Simulation summary

| crystal | symmetry | case | theory | remark | magnetic moment [μB/atom] |
|---|---|---|---|---|---|
| L21 TaCo₂Ga | - | (001) in-plane biaxial strain of -3.6% | WC | - | 0.3 |
| MnTe2 | P63/mmc | - | vdW-DF2 | not the ground state | 1.0 |
| monoclinic BaFeSO | No. 11 | - | vdW-DF-C09 | - | 0.0 |
| Zr4CoPd | P4/mmm | - | HSE06 | - | 0.3 |
| cubic Gd₃ScO | No. 221 | - | PBEsol+SOC | not the ground state | 4.3 |
| rutile VO2 | P42/mnm | at 4.5 GPa | AM05 | - | 0.3 |
| cubic YTiPdCu | No. 216 | - | PBEsol | - | 0.2 |
| cubic MnCoPtAl | No. 216 | - | MS0 | - | 1.3 |